First-principles data

1. alpha-cristobalite SiO2(101) with 4.9 surface hydroxyls per nm² present as single silanols, reaction O-[C3H9Si]* + Ru(EtCp)2 → O-Ru(EtCp)* + [C3H9Si]EtCp (Ru(EtCp)2 = bis(ethylcyclopentadienyl)ruthenium) at a full inhibitor layer of (dimethylamino)trimethylsilane (bound by SiMe3(NMe2) + H* → SiC3H9* + C2H7N; 2.5 per nm²), 1.63 nm² cell, gas at 10 Pa: transition-state theory on optB88-vdW//r2SCAN+rVV10 (remark: not checked against measurements; from a constrained structure, not a true saddle; with estimated vibrations) log10 of the first-order rate constant for reaction of the adsorbed species, in s⁻¹, at 250 °C -38.5